{"compound": "the reaction Ru(dmbd)(CO)2* → Ru(CO)2* + dmbd* on Ru(0001)", "system": "dmbd: 2,3-dimethylbutadiene", "method": "rev-vdW-DF2", "remark": "this method puts whole depositions too far uphill", "reaction energy with each species adsorbed separately [eV]": -0.22}
{"compound": "amorphous SiO2 with 4.1 OH/nm²", "system": "reaction AlMe2(OiPr) → AlC4H10O* + CH3* (AlMe2(OiPr) = isopropoxodimethylaluminium), 1.45 nm² cell, gas at 10 Pa", "method": "transition-state theory on HSE06-D3(BJ)//r2SCAN+rVV10", "remark": "r2SCAN+rVV10 missed its lab check on sticking probabilities; one patch of a glass that a learned potential made; the adsorbed and transition states count from slightly different forms of the surface; the slab has a lower form; with estimated vibrations", "log10 k_fwd (k_fwd in s⁻¹, adsorbed reactant) at 250 °C": -22.8}
{"compound": "amorphous-phase InGaZnO4", "system": "O atom (of a hydroxyl; neighbours In at 2.14 Å (which has 6 O), Zn at 2.21 Å (6 O); H at 0.981 Å; 0.98 Å from the defect) at interstitial H (charge +1; as a hydroxyl; nearest metals Zn at 2.5 Å, Zn at 2.5 Å, In at 2.6 Å, In at 2.8 Å and In at 3.1 Å)", "method": "r2SCAN ΔSCF", "remark": "a learned potential made the glass; includes a lasting rearrangement of the glass; without the cell's charged background, about 0.2 eV higher per unit of positive charge", "E_B(O 1s) − ⟨E_B(O 1s, defect-free film)⟩ [eV]": 0.80}
{"compound": "monoclinic HfO2", "space_group": "P21/c, no. 14", "system": "La atom occupying a Hf lattice site (La_Hf), charge +2, spin 3/2, about C1 symmetry, nucleus: Hf with 7 O at 2.05 to 2.18 Å, 7.05 Å from the atom with the most spin", "method": "HSE06", "remark": "a lower, rearranged state exists", "Voronoi atomic spin population ρ [electrons]": -0.024, "s contribution to the site's PAW-sphere spin magnetisation [electrons]": -0.001, "PAW-sphere p spin population of the atom [electrons]": -0.001, "d-orbital spin population in the atom's PAW sphere [electrons]": -0.024}